First-principles data

With DFT-HSE06, we obtain for rutile germanium dioxide (P4_2/mnm) a smallest eigenvalue of the on-site force-constant matrix of Ge of 23.2 eV/Å², an intermediate principal on-site spring constant k_mid of germanium of 25.6 eV/Å² and a largest eigenvalue of the on-site force-constant matrix of Ge of 39.7 eV/Å².